Computed values

Neutral Cu_U in UAuCu4 intermetallic (space group #216) (24 atoms/cell) was studied in DFT (LDA) (remark: not the ground state), where its electronic density of states near the Fermi level (within about 0.4 eV) equals 1.254 states/eV per atom, its spin polarization near E_F equals 52.06 %, its net spin magnetic moment per cell equals 4.205 Bohr magnetons and its largest local spin magnetic moment μ_spin equals 1.268 Bohr magnetons.

Within OFR2, TiCuAl3 (space group P3m1) is found to have an electronic density of states near the Fermi level (within about 0.4 eV) of 0.574 states/eV per atom.

ZrWGe (space group Pnma) was studied in vdW-DF3-opt1, where its electronic density of states near the Fermi level (within about 0.4 eV) equals 0.432 states/eV per atom.

Li_Ga in V6IrGa intermetallic (space group #200) (substitution level 1/4) was studied in rMS-RPBEl, where its electronic density of states near the Fermi level (within about 0.4 eV) equals 0.900 states/eV per atom.